First-principles data

## amorphous SiO₂ with 4.1 OH per 100 Å² of surface, reaction O-H* + ZnEt2 → O-ZnEt* + C2H6 (ZnEt2 = diethylzinc) at a full inhibitor layer of (dimethylamino)trimethylsilane (bound by SiMe3(NMe2) + H* → SiC3H9* + C2H7N; 2.8 per nm²), less one molecule per cell,, 1.45 nm² cell, gas at 10 Pa
transition-state theory on HSE06-D3(BJ)//r2SCAN+rVV10 results
remark: not checked against measurements; one patch of a glass that a learned potential made; the slab has a lower form; with estimated vibrations
log10 of the site-normalized net reaction rate in s⁻¹ at 150 °C, with competing channels neglected: -2.9
log10 of the site-normalized net reaction rate in s⁻¹ at 250 °C, with competing channels neglected: -2.5
log10 of the site-normalized net reaction rate in s⁻¹ at 350 °C, with competing channels neglected: -2.2

## amorphous Si₃N₄ film surface with NH₂ and NH site densities of 4.3 and 4.3 nm⁻², respectively, reaction NH2* + HCOOH → O2CH* + NH3, 1.16 nm² cell, gas at 10 Pa
transition-state theory on r2SCAN+rVV10 results
remark: this method missed its lab check on sticking probabilities; its edge-sharing tetrahedra may be unusually reactive; one patch of a glass that a learned potential made; the slab has a lower form
log10 of the site-normalized net reaction rate in s⁻¹ at 150 °C, with competing channels neglected: 0.6
log10 of the site-normalized net reaction rate in s⁻¹ at 250 °C, with competing channels neglected: 0.5
log10 of the site-normalized net reaction rate in s⁻¹ at 350 °C, with competing channels neglected: 0.5
log10 of the site-normalized net reaction rate in s⁻¹ at 450 °C, with competing channels neglected: 0.5

## bare Ru(0001), reaction nPrCOOH → C4H7O2* + H* (by C-H scission; nPrCOOH = butanoic acid), 1.01 nm² cell, gas at 10 Pa
transition-state theory on optB88-vdW//r2SCAN+rVV10 results
remark: r2SCAN+rVV10 missed its lab check on sticking probabilities; assumes that the H is carried off
log10 of the site-normalized net reaction rate in s⁻¹ at 150 °C, with competing channels neglected: 4.4
log10 of the site-normalized net reaction rate in s⁻¹ at 250 °C, with competing channels neglected: 4.4
log10 of the site-normalized net reaction rate in s⁻¹ at 350 °C, with competing channels neglected: 4.1
log10 of the site-normalized net reaction rate in s⁻¹ at 450 °C, with competing channels neglected: 3.6